| Formula | Space group | System | Functional | Remark | Surface energy [J/m²] |
|---|---|---|---|---|---|
| Mg1 Ti2 Zr3 | P4/mmm | (110) facet, thickness t = 8.5 Å | r2SCAN | - | 1.60 |
| Ru4Pt3 | I4/mmm | (110) surface, 3.8 Å film | PET-MAD-S 1.6 (machine-learned potential) | - | 2.61 |
| Ge2 Pd1 Y1 | Cmcm | (001) facet, thickness t = 4.3 Å | HSE06 | doubtful: it includes the strain energy of another functional's geometry | 1.08 |
| yttrium tantalate (YTaO$_4$) | I4$_1$md | (110) facet, thickness t = 7.3 Å | HSE06 | - | 0.91 |
| Zr2Pd2Au | Cmcm | (001) surface, 4.9 Å film | PBEsol | - | 1.57 |
| Ag2 Ba2 Se5 Th1 | C2/m | (100) facet, thickness t = 12.7 Å | PBEsol | - | 0.42 |
| Ag3 Au2 | C2/m | (001) facet, thickness t = 9.1 Å | r2SCAN | - | 1.12 |
| Br2 Cl4 Rb2 Zr1 | C2/m | (010) facet, thickness t = 7.2 Å | PBEsol | - | 0.07 |
| Cd1 Mg1 Te2 | R3m | (11-20) facet, thickness t = 4.6 Å | r2SCAN | - | 0.28 |
| Al4 As2 Ga1 Sb3 | Cm | (010) facet, thickness t = 4.2 Å | r2SCAN | - | 0.55 |
| C1 S1 Y2 | P6$_3$/mmc | (11-20) facet, thickness t = 3.7 Å | PBEsol | - | 1.23 |
| Ga2Al3O8 | C2/m | (100) surface, 9.0 Å film | r2SCAN+D3(BJ) | - | 1.40 |
| LuPd2Si | Pnma | (100) surface, 7.1 Å film | HSE06 | doubtful: it includes the strain energy of another functional's geometry | 1.80 |
| In2 Te1 | P-3m1 | (0001) facet, thickness t = 22.1 Å | WC | doubtful: it includes the strain energy of another functional's geometry | 0.40 |
| Co4Ni5 | I4/mmm | (001) surface, 5.2 Å film | r2SCAN+rVV10 | doubtful: it includes the strain energy of another functional's geometry | 2.83 |
| Ca1 Mg2 Y3 | P4/mmm | (110) facet, thickness t = 10.6 Å | SG4 | doubtful: it includes the strain energy of another functional's geometry | 0.93 |